Simulation summary

Compound  Space group  System  Method  Result
SnGe$_{2}$O$_{6}$  C2/c  (001) in-plane biaxial strain of -0.5%  PET-MAD-S 1.6 (machine-learned potential)  lowest q = 0 optical phonon frequency ν$_{opt}$ (minus sign if imaginary) 90.13 cm-1
HfZrTi$_{2}$O$_{8}$  Pmmm  (001) in-plane biaxial strain of +1%  r2SCAN  theoretical E$_{g}$^dir 2.261 eV